| Compound | Symmetry | Method | Remark | Result |
|---|---|---|---|---|
| WCuPtNi | I-4m2 | optB86b-vdW | - | ΔE_f -0.01 eV/atom |
| TaZr2 | P6/mmm | SevenNet-0 (machine-learned potential) | - | ΔE_f 0.21 eV/atom |
| Mn7Pd | Im-3m | DFT (PBEsol) | - | V/N 11.8 A^3/atom |
| Be4Br6ICl | P1 | LAK | - | average electron effective mass 0.38 m0 |
| NbTi3C2Si2 | Pmm2 | r2SCAN meta-GGA | - | computed energy band gap 0.00 eV |
| InAlO3 | R32 | mBJ | doubtful | hole effective mass (harmonic mean over directions) 1.477 m0 |
| BaTiTa2O8 | C2/m | SevenNet-l3i5+D3(BJ) (machine-learned potential) | - | lowest zone-centre optic mode frequency (negative when imaginary) 21.08 cm-1 |
| ZrW3O8 | P1 | PET-MAD-S 1.6 (machine-learned potential) | - | Hill shear modulus 115.1 GPa; VRH Young's modulus 296.3 GPa; frequency of the highest optical mode at Γ in the computed cell 732.2 cm-1; VRH Poisson's ratio 0.287; polycrystalline P-wave velocity 6.180 km s⁻¹; isotropic aggregate V_S 3.376 km s⁻¹ |